Calculated properties

r2SCAN+rVV10 predicts that Fe_6 on single-layer WSe2 (energetically preferred 3D or upright adsorption geometry) has a shortest Fe-Fe distance within the cluster of 2.29 Å, a shortest distance to a surface Se atom of 2.36 Å, a net Bader charge on the cluster of 0.88 e, a net Hirshfeld spin moment on the cluster of 18.1 μB and an adhesion energy against the free cluster frozen in this shape (positive if bound) of 2.14 eV.
r2SCAN+rVV10 gives graphene with an adsorbed Fe_5 cluster (minimum-energy surface-parallel geometry) a shortest Fe-Fe distance within the cluster of 2.30 Å, a shortest distance to a surface C atom of 2.13 Å, a net Bader charge on the cluster of 1.30 e, a net Hirshfeld spin moment on the cluster of 16.9 μB and an adhesion energy against the free cluster frozen in this shape (positive if bound) of 1.54 eV.